tungsten (Im-3m, No. 229), free-standing wire, 0.8 nm across and running along [110],, 14 atoms per repeat, 300 K, current along the wire by RPBE on rescaled r²SCAN geometries (remark: not checked against measurements; functionals differ widely on its moments; the k-mesh may miscount a channel) => ballistic Landauer conductance at μ − EF = -0.2 eV 8.03 G₀, ballistic Landauer conductance at μ − EF = -0.1 eV 6.75 G₀, ballistic Landauer conductance at μ − EF = +0.1 eV 5.24 G₀, ballistic Landauer conductance at μ − EF = +0.2 eV 6.19 G₀
gaseous CFCl2, name: dichlorofluoromethyl radical by binary-encounter-Bethe (BEB) theory on Hartree-Fock orbitals with an ωB97M-V threshold (remark: not checked against measurements) => E(σ_max) for electron-impact ionization 82 eV
4H-silicon carbide (P63mc, No. 186), magnesium substituting for carbon, 4H polytype, quasi-cubic (k) C site, charge +2, 2 unpaired electrons, Mg relaxed off the site, no free-carrier scattering, 1e20 defects/cm³ by HSE06 (partly with r²SCAN force constants) + T-matrix and Boltzmann transport (remark: the same calculation in r2SCAN missed its lab check on dopants that give free carriers; the defect's scattering is probably a little low; leaves out scattering by the defect's spin or reorientation; from a small supercell, whose images affect the defect strongly) => ⟨τph-def⁻¹⟩ at 2 THz (IFC perturbation only) 0.77 ns⁻¹, ⟨τph-def⁻¹⟩ at 3 THz (IFC perturbation only) 7.2 ns⁻¹, ⟨τph-def⁻¹⟩ at 4 THz (IFC perturbation only) 300 ns⁻¹, ⟨τph-def⁻¹⟩ at 6 THz (IFC perturbation only) 91 ns⁻¹, ⟨τph-def⁻¹⟩ at 8 THz (IFC perturbation only) 200 ns⁻¹, ⟨τph-def⁻¹⟩ at 12 THz (IFC perturbation only) 230 ns⁻¹
clean Ru(0001), reaction AlMe3 → AlMe2* + Me* (AlMe3 = trimethylaluminium) at a full inhibitor layer of (dimethylamino)trimethylsilane (bound by SiMe3(NMe2) → SiC5H14N* + ½ H2; 1.9 per nm²), 1.57 nm² cell, gas at 10 Pa by transition-state theory on optB88-vdW//r²SCAN+rVV10 (remark: not checked against measurements; from a constrained structure, not a true saddle; other bonds change too; the inhibitors move aside, over an unknown barrier; the top may be a constrained point on the way into the layer; with estimated vibrations) => activation energy of the reaction from the adsorbed state, from the local Arrhenius slope at 250 °C 0.36 eV, log10 k_fwd (k_fwd in s⁻¹, adsorbed reactant) at 250 °C 10.0, base-10 logarithm of the reverse rate coefficient in s⁻¹ at 250 °C 3.9, log10(forward TOF / s⁻¹) at 250 °C, without the back reaction 3.8
organosilicate glass (SiCOH) with CH3/Si = 1 (Si22C22O33H66 model), reaction Si-O + H2 → Si-H + H-O of one molecule with one Si-O bond, at one 1.63 Å bond picked as typical, with the attacked Si bonded to 3 O and 1 C, and the leaving O to 2 Si at an angle of 148° to the bond by r²SCAN+rVV10 (remark: barely checked against measurements; the glass is a bond-switching model; probably about 0.2 eV too low, to judge by coupled cluster on molecules) => reaction barrier measured from the free molecule and the empty glass 2.69 eV, activation energy relative to the molecule's lowest-energy state next to the bond 2.67 eV
gaseous 2-C4F8, name: (E)-octafluoro-2-butene by ωB97M-V without VV10//ωB97X-D3(BJ) => net dipole moment 0.00 D, average static electronic dipole polarizability 8.58 Å^3
HZO (P21, No. 4), arsenic at an interstitial site, an ordered alloy by r²SCAN with HSE06 band edges (remark: a lower state may be missing; the host's gap may be too narrow) => (3+/+) charge transition level above the VBM 2.94 eV, (3+/+) charge transition level below the CBM 2.76 eV, (+/−) charge transition level above the VBM 3.50 eV, (+/−) charge transition level below the CBM 2.21 eV
L12 TiIr3 (Pm-3m, No. 221), (001) top surface, current along [100], single crystal with fully diffuse surfaces by r²SCAN + a Boltzmann size-effect model (remark: not checked against measurements; its bulk resistivity comes from a calculation that missed its lab check) => resistivity of a 5 nm wide square wire at 295 K 30.8 μΩ cm, resistivity of a 10 nm wide square wire at 295 K 21.7 μΩ cm, resistivity of a 20 nm wide square wire at 295 K 17.1 μΩ cm
monoclinic HfO2 (P21/c), F on O's site next to a vacancy of O, charge 0, spin 1/2, on the O site with 4 Hf at a mean 2.20 Å and the O site with 3 Hf at a mean 2.08 Å, about C1 symmetry, nucleus: Hf with 6 O at 2.08 to 2.23 Å, 3.28 Å from the atom with the most spin by HSE06 (remark: hardly checked against measurements for such a metal; the orbital term is left out, and may be large; the isotropic part lacks core polarization) => Hf-177 isotropic HFCC -22.1 MHz, b(¹⁷⁷Hf) in A∥ = a + 2b 6.38 MHz
dimerized Si(100)-(2×1) surface saturated with one H atom per dimer atom, full inhibitor layer of 3-hexyne (bound by hexyne + H* → C6H11*), 1.18 nm² cell, 3.4 molecules per nm² by r²SCAN+rVV10 (remark: this layer may not form) => HOMO level of the slab relative to vacuum -4.28 eV, conduction band minimum of the slab relative to vacuum -2.64 eV
tetragonal barium titanate (P4mm, No. 99), nickel at an interstitial site, with the pure elements as reservoirs by rev-vdW-DF2 with HSE06 band edges (remark: the perfect host is probably unstable at 0 K; a lower state may be missing; not checked against measurements) => formation energy ΔEf with the Fermi level at the center of the bandgap 1.37 eV, defect charge state q (EF at midgap) 2 e
diamond-cubic germanium, substitutional bismuth, charge +1, no free-carrier scattering by HSE06 (partly with r²SCAN force constants) + T-matrix and Boltzmann transport (remark: the same calculation in r2SCAN missed its lab check on dopants that give free carriers) => lattice contribution to the thermal conductivity at 300 K with 1 × 10¹⁷ defects per cm³ 66.4 W/(m·K), lattice thermal conductivity (LTC) with 1 × 10^18 defects/cm^3 at T = 300 K 65.2 W/(m·K), lattice thermal conductivity κl (300 K, 1e19 defects/cm³) 58.6 W/(m·K), lattice thermal conductivity at 300 K for a defect concentration of 1 × 10²⁰ cm⁻³ 39.5 W/(m·K), lattice thermal conductivity at 300 K for a defect concentration of 1 × 10²¹ cm⁻³ 16.3 W/(m·K)
a-InGaZnO4 (cooling rate 3 K/ps), O atom (bonded to 2 In and 1 Ga; 3.75 Å from the defect) at interstitial H (charge +1; as a hydroxyl; nearest metals Zn at 2.4 Å, Zn at 2.4 Å, In at 2.5 Å, Ga at 2.6 Å and Ga at 2.9 Å) by LAK on r²SCAN geometries (remark: such values missed their lab check; a learned potential made the glass; includes a lasting rearrangement of the glass; the sign means little, as η is near 1) => NQCC C_Q for ¹⁷O -3.49 MHz
organosilicate glass (SiCOH) with two methyl groups to three Si (modelled as Si27C18O45H54), one HCl molecule, at one cell's lowest site, centred 2.67 Å from the nearest atom of the undisturbed glass, closest contact H to O 1.80 Å, at rest by r²SCAN+rVV10 (remark: the glass is a bond-switching model) => highest harmonic frequency of the guest (host atoms fixed) 2540 1/cm, ω_harm of the guest (2nd highest mode, fixed host) 600 1/cm, harmonic wavenumber ν̃ of the 3rd highest guest mode in a rigid glass matrix 440 1/cm, 4th highest harmonic frequency from the guest-only partial Hessian 130 1/cm, 5th highest harmonic frequency from the guest-only partial Hessian 90 1/cm, 6th highest harmonic frequency from the guest-only partial Hessian 50 1/cm
MoCl* dissociation to Mo* and Cl* on the Si-terminated (112) surface of tetragonal MoSi2 by optB88-vdW//rev-vdW-DF2 (remark: the same calculation in rev-vdW-DF2 missed its lab check) => intrinsic activation energy of the surface step, from the adsorbed reactant 1.07 eV
Al(CH3)3 adsorbed on the Al/Sc-terminated (111) surface of Al3Sc at an acetylacetonate precoverage of 2.5 nm⁻², 2.03 nm² cell, acac: acetylacetonate by r²SCAN+rVV10//rev-vdW-DF2 (remark: the same calculation in rev-vdW-DF2 missed its lab check on clean surfaces; the layer rearranges into a higher form than its reference, and a lower one may exist; the clean surface's cell may differ in width) => shift in adsorption energy vs. the clean surface (positive if weaker) 0.26 eV
an extra K atom in amorphous SiO2 with one OH group to six Si, charge +1, Fermi level at mid-gap, mean over cells' lowest sites by r2SCAN (remark: not checked against measurements; the glass is a bond-switching model) => solution energy referenced to bulk K -2.73 eV, incorporation energy relative to an isolated K atom -3.57 eV
interstitial O in non-crystalline Ga-Zn oxide of metal ratio Ga:Zn = 1:5, at a site where it rests at charge 0 as a peroxide ion, with O bonded to Zn at 1.97 Å, Zn at 2.26 Å, Zn at 2.31 Å, Zn at 2.35 Å, and O bonded to Zn at 2.01 Å, Zn at 2.16 Å by HSE06 (relaxed in HSE06) (remark: a learned potential made the glass; not checked against measurements, and a related check on crystals missed; the RPA puts such levels lower in energy; one site in one model) => (0/2−) charge transition level below the CBM 1.06 eV
Ag_Co in FM Co(0001) (site depth 4.0 Å) by BEEF-vdW on rescaled rev-vdW-DF2 geometries (remark: the same calculation in rev-vdW-DF2 missed its lab check on pure metals) => E_f(Ag_Co) vs. solid Ag and FM bulk Co 1.70 eV
isolated C⁰–S⁰ atom pair, lowest electronic state found, relative to the separate atoms by scalar-relativistic LDA (remark: not checked against measurements; the basis may hold a barely bound electron too tightly) => pair interaction energy at an interatomic distance of 0.15 Å 3806.9 eV
LaMgRh (Pnma, No. 62), r2SCAN structure, axes b < a < c by LAK + Boltzmann transport with a constant mean free path (remark: not checked against measurements) => transverse ordinary magnetoresistance Δρ/ρ0 (three-axis mean, B × mean free path = 100 T·nm) 3.8 %, transverse ordinary magnetoresistance Δρ/ρ0 (three-axis mean, B × mean free path = 1000 T·nm) 59 %, orbital magnetoresistance with field parallel to current (average of three axes, B times mean free path = 100 T nm) 1.6 %, orbital magnetoresistance with field parallel to current (average of three axes, B times mean free path = 1000 T nm) 25 %
monoclinic gallium oxide, gallium vacancy, on the Ga site with 4 O neighbours at a mean 1.84 Å, net spin 1 μB at charge 0 and 2 μB at charge -1, in a metastable form at charge 0 by r²SCAN + one-dimensional multiphonon theory with HSE06 coupling (remark: one charge is never the lowest (negative U); may be a broken-symmetry spin state; the host also self-traps holes; from an extrapolated curve; other routes probably dominate; such values missed their lab check badly, and real capture can be far faster) => direct multiphonon hole capture cross-section at 300 K, charge state -1 2.9e-15 cm²
nitrogen adatom on the (110) surface of molybdenum by RPBE//rev-vdW-DF2 (remark: the same calculation in rev-vdW-DF2 missed its lab check) => formation energy relative to NH3(g) and H2(g) -0.59 eV
m-zirconia, zinc at an interstitial site by r²SCAN with HSE06 band edges (remark: a lower state may be missing; such peaks were too low in GaN) => peak emission energy Eem for hole capture at charge 0 (if radiative) 2.83 eV